DFT results

According to r2SCAN+rVV10//rev-vdW-DF2, cleavage of acac* into CH3C(O)CHC(CH2)O* and H* on Al/Sc-terminated Al3Sc(111) (acac: acetylacetonate) (remark: not checked against measurements) has a ΔE_rxn (species adsorbed separately) of -0.15 eV. At the r2SCAN+rVV10//rev-vdW-DF2 level, the CH3OH* → CH3* + OH* reaction on silicon-terminated IrSi(011) (axes b < a < c) (remark: not checked against measurements) shows a ΔE_rxn (species adsorbed separately) of -1.88 eV. At the r2SCAN+rVV10//rev-vdW-DF2 level, IrCl2* → IrCl* + Cl* on Ir(111) (remark: this method puts whole depositions too far uphill; a bond is so stretched that an adsorbate may be little more than its pieces) shows a ΔE_rxn (species adsorbed separately) of -0.29 eV. At the optB88-vdW//r2SCAN+rVV10 level, the reaction FC6H4NH2 → C6H5FN* + H* (by N-H scission) on bare W(110) surface (supercell area of 1.13 nm²) (remark: not checked against measurements) shows a reaction energy from the separated reactants to the adsorbed products of -2.97 eV. At the RPBE//rev-vdW-DF2 level, the surface reaction CH3CH2C(O)CCCHCHC_ads → CH3CH2C(C)O_ads + CCHCHC_ads over Mo(321) (remark: not checked against measurements) shows a ΔE_rxn (species adsorbed separately) of -0.60 eV. At the RPBE//r2SCAN+rVV10 level, the reaction Ga (adatom) + In (top layer) → Ga (top layer) + In (adatom) (an adatom's exchange into the top layer) on clean (110)-oriented InP surface (surface supercell of 1.47 nm²) (remark: not checked against measurements) shows a reaction energy (negative = exothermic) of -0.47 eV and an energy of reaction to the product, lowest-energy site found of -0.57 eV. At the optB88-vdW//rev-vdW-DF2 level, CCHCHC(C)C* → CCHCHCC* + C* on Ru(10-15) (remark: not checked against measurements) shows a ΔE_rxn (species adsorbed separately) of -0.91 eV. According to ωB97M-V//r2SCAN+rVV10, the reaction O-Zr(C5H5)(NMe2)2* → O-Zr(C5H5)(NMeCH2)* + HNMe2 (hydrogen transfer between ligands; following O-H* + ZrCp(NMe2)3 → O-Zr(C5H5)(NMe2)2* + HNMe2; the grafted Zr is bonded to two O of the surface) on hydroxylated monoclinic ZrO2(-111), with 4.5 bridging OH per nm² (1.33 nm² cell) (remark: not checked against measurements) has an energy of reaction to the separated products of 2.47 eV, a reaction energy to infinitely separated products (best site among those sampled) of 1.97 eV, an energy of reaction to the adsorbed products (desorption not included) of 1.78 eV and a desorption energy of the volatile product of 0.69 eV. According to r2SCAN+rVV10//rev-vdW-DF2, the surface reaction CH2C(O)CHC(CH2)O_ads → CH2C(O)CHCO_ads + CH2_ads over Ni(111) (remark: not checked against measurements) has a ΔE_rxn (species adsorbed separately) of 0.48 eV. According to rev-vdW-DF2//r2SCAN+rVV10, the reaction SiF4(g) → SiF3* + F* (dissociative adsorption; SiF3 goes to the C atom and F to the Si atom) at an atom of a step's edge and a top atom bonded to it (bare Si and bare C) on otherwise H-terminated 4H-SiC(000-1) with bilayer steps (surface supercell of 2.62 nm²) (remark: not checked against measurements) has an energy of reaction, from isolated reactants to product of -3.29 eV. At the rev-vdW-DF2//r2SCAN+rVV10 level, the reaction O-H* + SiMe2(tBu)(NMe2) → O-SiMe2(tBu)* + HNMe2 (SiMe2(tBu)(NMe2) = (tert-butyl)(dimethylamino)dimethylsilane) on amorphous Al2O3 surface bearing 7.2 OH groups per nm² (supercell area of 1.11 nm²) (remark: not checked against measurements; one patch of a glass that a learned potential made; the slab has a lower form) shows a reaction energy from the separated reactants to the adsorbed products of -1.30 eV, a ΔE, separated reactants → separated products of -0.92 eV and a ΔE_des (gaseous product) of 0.38 eV. According to optB88-vdW//rev-vdW-DF2, *AlCl3 + *CuCl → *AlCl4 + *Cu on Al-terminated θ-phase CuAl2(001) (remark: this method puts whole depositions too far uphill; the surface itself rearranges) has a ΔE_rxn (species adsorbed separately) of 0.03 eV. According to HSE06-D3(BJ)//r2SCAN+rVV10, the reaction Hf(NMe2)4 → HfC8H24N4(H2)* (in which the surface's O-H bond parts, with what it took from the surface in brackets; Hf(NMe2)4 = tetrakis(dimethylamido)hafnium) at a full inhibitor layer of (dimethylamino)trimethylsilane (bound by SiMe3(NMe2) + H* → SiC3H9* + C2H7N; 2.7 per nm²), less one molecule per cell, on amorphous WO3, OH coverage 4.1 nm⁻² (native WOx model) (supercell area of 1.46 nm²) (remark: not checked against measurements; one patch of a glass that a learned potential made) has a reaction energy from the separated reactants to the adsorbed products of -0.65 eV. According to RPBE//rev-vdW-DF2, the dissociation of adsorbed BF into adsorbed B and F on Rh(111) (remark: not checked against measurements) has a ΔE_rxn (species adsorbed separately) of 2.21 eV. According to rev-vdW-DF2, the reaction Co(CH2CHCH2)* + O* → Co* + CH2CHCH2O* on Co(0001) (remark: this method puts whole depositions too far uphill) has a ΔE_rxn (species adsorbed separately) of 0.61 eV. At the rev-vdW-DF2 level, Al(CH3)Cl2* → AlCl2* + CH3* on Al-terminated Al3Ti(110) (remark: this method puts whole depositions too far uphill) shows a ΔE_rxn (species adsorbed separately) of 0.38 eV. According to optB88-vdW//rev-vdW-DF2, the reaction H2* + Cl* → HCl* + H* on Si-terminated hexagonal MoSi2(10-11) (remark: not checked against measurements) has a ΔE_rxn (species adsorbed separately) of 0.73 eV. At the RPBE//rev-vdW-DF2 level, the TiSi(210) surface reaction SiBrI* → SiI* + Br* (Si-terminated slab, cell edges b < c < a) (remark: not checked against measurements) shows a ΔE_rxn (species adsorbed separately) of 0.03 eV. At the rev-vdW-DF2//r2SCAN+rVV10 level, the reaction RuCpEt(CO)2 → Ru(C5H5)Et(CO)* + CO* (RuCpEt(CO)2 = dicarbonyl(cyclopentadienyl)(ethyl)ruthenium) on bare Cu(111) surface (supercell area of 0.88 nm²) (remark: not checked against measurements) shows a reaction energy from the separated reactants to the adsorbed products of -0.56 eV. According to RPBE//rev-vdW-DF2, SiIOC(CH3)(CHC(CH3)(O))_ad → acac_ad + SiI_ad on CoSi2(111) (Si termination) (acac: acetylacetonate) (remark: not checked against measurements) has a ΔE_rxn (species adsorbed separately) of -0.31 eV. According to rev-vdW-DF2//r2SCAN+rVV10, the reaction Cl* + H* → HCl(g) (recombinative desorption) at neighbouring atoms of two dimers in one row (Ge-Cl and Si-H) on clean Ge(001)-(2×1) apart from the reaction site (surface supercell of 2.56 nm²) (remark: not checked against measurements) has an energy of reaction to the separated products of 1.83 eV. According to rev-vdW-DF2, the reaction TiNF* → TiF* + N* on N/Ti-terminated TiN(100) (remark: this method puts whole depositions too far uphill) has a ΔE_rxn (species adsorbed separately) of 2.81 eV. According to r2SCAN on r2SCAN+rVV10 geometries, the reaction Si-CH3 + H2 → Si-H + CH4 of one molecule with one Si-CH3 bond in Si40C44H60 model of a-SiC:H at 42 at% H (at a representative 1.86 Å Si–C bond, with the attacked Si coordinated by 4 C, and the leaving C by 3 H and 1 Si at 107°, 113° and 114° to that bond) (remark: the same calculation in r2SCAN+rVV10 missed its lab check on reaction energies; the glass is a bond-switching model) has a reaction energy (relative to the gas-phase molecule and pristine glass, by-product in the gas phase, negative if exothermic) of -0.42 eV. At the rev-vdW-DF2 level, the dissociation of adsorbed CH2C(O)CHCCH to adsorbed CH2C(O)CHCC and H on Sc/Si-terminated ScSi(010) (unit cell with c < a < b) (remark: not checked against measurements) shows a ΔE_rxn (species adsorbed separately) of 0.26 eV. According to HSE06-D3(BJ)//r2SCAN+rVV10, the reaction As (adatom) + Ge (top layer) → As (top layer) + Ge (adatom) (an adatom's exchange into the top layer) on clean Si(001)-(2×1) with a top layer of Ge (surface supercell of 2.36 nm²) (remark: not checked against measurements) has a reaction energy (negative = exothermic) of -0.13 eV and an energy of reaction to the product, lowest-energy site found of -0.28 eV. According to rev-vdW-DF2, splitting of chemisorbed COH into adsorbed CO and a hydrogen adatom on Si-terminated TaSi2(10-12) (remark: not checked against measurements) has a ΔE_rxn (species adsorbed separately) of -0.76 eV. According to RPBE//rev-vdW-DF2, the reaction N2* → 2 N* on Si/Ti-terminated C54-TiSi2(131) (axes a < b < c) (remark: not checked against measurements) has a ΔE_rxn (species adsorbed separately) of -2.24 eV. According to r2SCAN+rVV10//rev-vdW-DF2, the reaction NH3* + O* → NH2* + OH* on Si-terminated NbSi2(10-12) (remark: not checked against measurements; the surface itself rearranges) has a ΔE_rxn (species adsorbed separately) of -0.32 eV. According to RPBE//rev-vdW-DF2, the reaction Ta(N(CH3)2)2* → Ta(CH3NCH2)(N(CH3)2)* + H* on N-terminated ε-TaN(10-11) (remark: this method puts whole depositions too far uphill) has a ΔE_rxn (species adsorbed separately) of -0.63 eV. According to HSE06-D3(BJ)//r2SCAN+rVV10, the etch step HBr(g) → Br (on 1 Ga) + H (on 1 N) (HBr splitting its H-Br bond, starting over Ga and N) on bare (10-10) surface of GaN (in-plane cell area of 0.99 nm²) (remark: not checked against measurements) has a ΔE_rxn from isolated reactants to product of -3.42 eV. At the HSE06-D3(BJ)//r2SCAN+rVV10 level, the reaction O-H* + HfCp(NMe2)3 → O-Hf(C5H5)(NMe2)2* + HNMe2 (HfCp(NMe2)3 = (cyclopentadienyl)tris(dimethylamido)hafnium) on Cu2O(100) with 5.6 bridging OH/nm² (model of native copper oxide) (supercell area of 1.43 nm²) (remark: not checked against measurements) shows a reaction energy from the separated reactants to the adsorbed products of -1.86 eV, a ΔE, separated reactants → separated products of -1.78 eV and a ΔE_des (gaseous product) of 0.09 eV. At the r2SCAN on r2SCAN+rVV10 geometries level, the reaction La-O + HF → La-F + H-O of one molecule with one La-O bond in a-LaAlO3 (min. found across such bonds) (remark: the same calculation in r2SCAN+rVV10 missed its lab check on reaction energies; a learned potential made the glass; the search is unsure in glasses with a metal; the attacked bond doesn't fully break) shows a ΔEr with respect to the isolated gas molecule and the empty glass host (exothermic if < 0) of -2.44 eV.